First-principles data

- Y2AgSn (Fm-3m): vdW-DF-cx (remark: without LO-TO splitting) highest-frequency Γ mode without LO–TO splitting 158 1/cm